{"formula": "Cl-substituted hydroxylated β-Ga2O3(010) (11.6 OH/nm² replaced, out of 5.8 terminal and 5.8 bridging OH/nm²)", "case": "simulation cell with a 1.37 nm² cross-section parallel to the surface", "xc": "r2SCAN+rVV10", "remark": "a rebuilt layer, which a real surface needn't reach; from a provisional projection", "average Cl–Ga ICOHP of added Cl bonded to 2 Ga [eV]": -4.49, "average Cl–Ga ICOBI of added Cl atoms coordinated to 2 Ga": 0.55}